Simulation summary

Calculations on zinc-site potassium in zinc oxide (charge 0, spin 1/2, about Cs symmetry, nucleus: Zn with 4 O at 1.96 to 1.99 Å, 3.34 Å from the atom with the most spin, mean of 2 alike) with HSE (remark: the isotropic part lacks core polarization) yield an isotropic ⁶⁷Zn hyperfine coupling a of -1.07 MHz and an axial ⁶⁷Zn hyperfine coupling b (A∥ = a + 2b) of 0.09 MHz.